DFT results

Na migration by the interstitial mechanism in Ta2C [P-3m1] was studied in optB86b-vdW on r2SCAN geometries (remark: not checked against measurements), where its Em in the (001) plane equals 1.84 eV, its Em (3D), upper bound equals 4.08 eV and its dissolution energy of Na at the rate-limiting saddle point (reference: bulk sodium) equals 10.11 eV.
gadolinium-doped HfO2 in the polar Pca2_1 phase, Gd on 6.25% of cation sites with compensating V_O on 1.56% of O sites (in-plane lattice fixed to the polar phase's (111) plane at +2% biaxial strain, most stable orientation of this phase, one Hf30Gd2O63 special quasirandom structure) was studied in DFT-LDA (remark: not checked against measurements), where its film energy relative to the polar orthorhombic phase (Pca2_1) film equals 0.0 meV per formula unit.
A surface Zr atom (bonded to 6 O, and to S of the adsorbate; 1.1 Å below the adsorbate-free surface's top heavy atom) beside intact adsorbed BuSH on pristine (-111) facet of m-ZrO2 (coverage 0.75 × 10¹⁴ cm⁻²) was studied in PBEsol ΔSCF on r2SCAN+rVV10 geometries (remark: its lab check passed, but had no case like this; at best metastable, as a reacted form is lower; less sure for a transition metal in a compound), where its Zr 3d5/2 chemical shift referenced to the substrate's own Zr 3d5/2 line equals 0.05 eV.
Within r2SCAN+rVV10, a neutral S atom on Si's site in H-covered Si(001)-2×1, strained by −3.0% in its plane (2.22 nm² cell) (remark: a carrier lies partly on the slab's underside) is found to have a Hirshfeld charge of the S atom (in the fourth atomic layer (under a dimer row)) of 0.05 e, a Hirshfeld charge of the S atom (in the sixth atomic layer) of 0.04 e and a Hirshfeld charge of the S atom (in the ninth atomic layer) of 0.04 e.
Within r²SCAN, an O atom (bonded to 3 In and 1 Zn at 2.01 to 2.22 Å) in amorphous In-Zn-O with In:Zn = 5:1 (quenched sample no. 7, free of defects) (remark: such values missed their lab check; a learned potential made the glass) is found to have an electric quadrupole coupling constant C_Q of the O-17 nucleus of -1.96 MHz and an asymmetry ηQ of the quadrupole coupling tensor of 0.17.
The band of the bend of CH bonded to two C and Ru (mixed with the C-C stretch of CH bonded to two C and Ru; wag of CH2 bonded to two C; the highest in wavenumber of 7 such; 2 modes per cell) at the reacting site after the step Ru(chd)(CO)3 → Ru(chd)(CO)2* + CO (chd = 1,3-cyclohexadiene) on hydroxylated alpha-Al2O3 (0001) carrying 15.3 × 10¹⁴ bridging OH/cm² (cell area 1.4 nm²) was studied in r2SCAN+rVV10 (remark: the product may have lower forms), where its contrib. of named motion to band equals 48 %.
A magnesium substitutional on silicon paired with a magnesium substitutional on silicon in 4H-carborundum [P63mc] (4H polytype, charge +1, spin 5/2, on the hexagonal site of Si and the quasi-cubic site of Si, about Cs symmetry, nucleus: C with 3 Si at 1.84 to 1.86 Å and 1 Mg at 2.11 Å, 3.46 Å from the atom with the most spin, mean of 2 alike) was studied in PBEsol on HSE06 geometries (remark: not a gapped ground state in this method), where its A_iso(¹³C) equals 4.74 MHz, its axial component b of the carbon-13 hyperfine tensor (A∥ = a + 2b) equals 6.41 MHz and its integrated spin magnetization in the atom's Voronoi volume equals 0.358 electrons.
Within HSE06 ΔSCF, an Al atom (bonded to 1 O at 1.80 Å and 3 N at 1.85 to 1.88 Å; bonded to the added O; 1.5 Å into the Al0.25Ga0.75N from the interface at the N face (000-1) of Al0.25Ga0.75N) at an N dangling bond (backed by two Ga and one Al) with O in place of the N (charge 0; 1.1 Å into the Al0.25Ga0.75N from the interface at the N face (000-1) of Al0.25Ga0.75N) in a stack of SiO2 on polar Al0.25Ga0.75N surfaces (remark: atoms' shifts narrowly missed their lab check; one small model of the interface; the frozen core made Al's shifts 12% off in test molecules) is found to have an Al 2p core-level shift relative to the same atom in the defect-free structure of 0.23 eV.